Computed values

Formula  Method  Remark  Result  observed
Yb/AlP(001) metal-semiconductor junction  r²SCAN with HSE06 band edges  this method failed a lab check: a barrier's change between two contacts on one III–V crystal; this method failed a lab check: a barrier's change between two nitrides or other such compounds on Si or Ge  n-type SBH 0.15 eV; p-type SBH 2.11 eV  -
monolayer ZrNCl on TiN(110)  r²SCAN+rVV10 with HSE06 band edges  the sheet didn't stay whole; this method failed a lab check: a barrier's change between two contacts, against spectra  n-type SBH -0.11 eV; p-type SBH 2.991 eV  -
Pnnm CrB4(100) on R-3m YOF(0001)  r²SCAN+rVV10 with HSE06 band edges  this method failed a lab check: a barrier's change between two metals on one substrate  n-type SBH 2.06 eV; p-type SBH 4.60 eV  -
orthorhombic Ni₃B(010)/rhombohedral YOF(0001) Schottky contact  r²SCAN+rVV10 with HSE06 band edges  this method failed a lab check: a barrier's change between two metals on one substrate  n-type SBH 2.59 eV; p-type SBH 4.07 eV  -
PtGe/β-Ga₂O₃(100) metal-semiconductor junction  r²SCAN with HSE06 band edges  this method failed its lab check  n-type SBH 0.80 eV; p-type SBH 3.38 eV  -
hexagonal La(0001)/orthorhombic CaB₂O₄(001) Schottky contact  r²SCAN+rVV10 with HSE06 band edges  this method failed a lab check: a barrier's change between two metals on one substrate  n-type SBH 1.69 eV; p-type SBH 5.53 eV  -
P63/mmc Sr(0001) on I-42m Cu2HgGeS4(110)  r²SCAN+rVV10 with HSE06 band edges  this method failed a lab check: a barrier's change between two metals on one substrate  n-type SBH 0.48 eV; p-type SBH 0.60 eV  -
TiAl₂/Si(110) metal-semiconductor junction  r²SCAN with HSE06 band edges  this method failed its lab check  n-type SBH 0.32 eV; p-type SBH 0.80 eV  -
amorphous Ti₀.₆Si₀.₄O₁.₄₅N₀.₃₆/InP  r²SCAN with hybrid band edges  a learned potential made the glass; this method failed its lab check  electron injection barrier 1.77 eV; hole injection barrier 1.621 eV  -
Na/Cd₂SeTe(001) metal-semiconductor junction  r²SCAN with HSE06 band edges  this method failed a lab check: a barrier's change between two contacts on one III–V crystal; this method failed a lab check: a barrier's change between two nitrides or other such compounds on Si or Ge  n-type SBH -0.40 eV; p-type SBH 1.50 eV  -
film of Au(001) on Ta₃N₅(110)  r²SCAN+rVV10 with HSE06 band edges  -  n-type SBH 0.61 eV  -
L21 Co₂FeAl(100)/tetragonal LaCuOS(001) Schottky contact  r²SCAN+rVV10 with HSE06 band edges  this method failed a lab check: a barrier's change between two metals on one substrate  n-type SBH 1.61 eV; p-type SBH 1.24 eV  -
Ag/Cd₂SeTe(110) metal-semiconductor junction  r²SCAN with HSE06 band edges  this method failed a lab check: a barrier's change between two contacts on one III–V crystal; this method failed a lab check: a barrier's change between two nitrides or other such compounds on Si or Ge  n-type SBH 0.09 eV; p-type SBH 1.01 eV  -
orthorhombic IrGe(001)/hexagonal ZnO(112̄0) Schottky contact  r²SCAN+rVV10 with HSE06 band edges  this method failed a lab check: a barrier's change between two metals on one substrate  n-type SBH 0.25 eV; p-type SBH 2.27 eV  -
HfGa₃/Si(100) metal-semiconductor junction  r²SCAN with HSE06 band edges  this method failed its lab check  n-type SBH 0.18 eV; p-type SBH 0.94 eV  -
hexagonal LaCu₂(101̄1)/rhombohedral NaInS₂(101̄4) Schottky contact  r²SCAN+rVV10 with HSE06 band edges  this method failed a lab check: a barrier's change between two metals on one substrate  n-type SBH 0.18 eV; p-type SBH 2.63 eV  -
hexagonal Zr(0001)/orthorhombic LaGaO₃(110) Schottky contact  r²SCAN+rVV10 with HSE06 band edges  this method failed a lab check: a barrier's change between two metals on one substrate  n-type SBH 1.40 eV; p-type SBH 4.10 eV  -
monolayer arsenene on HfN(100)  r²SCAN+rVV10 with HSE06 band edges  the sheet didn't stay whole; this method failed a lab check: a barrier's change between two contacts, against spectra  n-type SBH 0.45 eV; p-type SBH 1.655 eV  -
CsCl-type NdCd(100)/cubic Y₃Al₅O₁₂(100) Schottky contact  r²SCAN+rVV10 with HSE06 band edges  this method failed a lab check: a barrier's change between two metals on one substrate; 4f levels left out  n-type SBH 1.04 eV; p-type SBH 5.20 eV  -
film of Ag(001) on β-silicon nitride-type Si₃N₄(101̄0)  r²SCAN+rVV10 with HSE06 band edges  -  n-type SBH 3.90 eV  -
RhSn on c-BN(110)  r²SCAN with HSE06 band edges  this method failed its lab check  n-type SBH 2.85 eV; p-type SBH 2.93 eV  -
NiAs/GaN(0001̄) metal-semiconductor junction  r²SCAN with HSE06 band edges  this method failed its lab check  n-type SBH 1.68 eV; p-type SBH 1.47 eV  -
amorphous AlLuO₃/SiGe  r²SCAN with hybrid band edges  a learned potential made the glass; this method failed its lab check  electron injection barrier 2.439 eV; hole injection barrier 3.077 eV  -
amorphous Ti₀.₇Sc₀.₃O₁.₈₅/GaN  r²SCAN with hybrid band edges  a learned potential made the glass; this method failed a lab check: barrier for electrons  electron injection barrier 0.819 eV  -
TaSi2 on H-terminated diamond(001)  r²SCAN with HSE06 band edges  this method failed its lab check  n-type SBH 4.96 eV; p-type SBH 0.34 eV  -
trigonal HfTe₂(0001)/tetragonal SnO₂(110) Schottky contact  r²SCAN+rVV10 with HSE06 band edges  this method failed a lab check: a barrier's change between two metals on one substrate  n-type SBH -0.22 eV; p-type SBH 3.08 eV  -
PdH/3C-SiC(100) metal-semiconductor junction  r²SCAN with HSE06 band edges  this method failed its lab check  n-type SBH 0.83 eV; p-type SBH 1.39 eV  -
Ru/GaN(0001̄) metal-semiconductor junction  r²SCAN with HSE06 band edges  this method failed its lab check  n-type SBH 1.27 eV; p-type SBH 1.88 eV  Ru on GaN: Schottky barrier for electrons 1.04 eV (n-type, Pt/Ru bilayer contact, C-V)
hexagonal WN(101̄0)/monoclinic HfSe₃(001) Schottky contact  r²SCAN+rVV10 with HSE06 band edges  this method failed a lab check: a barrier's change between two metals on one substrate  n-type SBH 0.34 eV; p-type SBH 0.49 eV  -
α-V₃S(100)/trigonal Te(101̄0) Schottky contact  r²SCAN+rVV10 with HSE06 band edges  this method failed a lab check: a barrier's change between two metals on one substrate  n-type SBH 0.42 eV; p-type SBH -0.01 eV  -
Nb₃Sn/AlGaSb₂(001) metal-semiconductor junction  r²SCAN with HSE06 band edges  this method failed its lab check  n-type SBH 0.55 eV; p-type SBH 0.29 eV  -
Cmcm ScSi(010) on P-3m1 ThCu2P2(10-11)  r²SCAN+rVV10 with HSE06 band edges  this method failed a lab check: a barrier's change between two metals on one substrate  n-type SBH -0.07 eV; p-type SBH 0.41 eV  -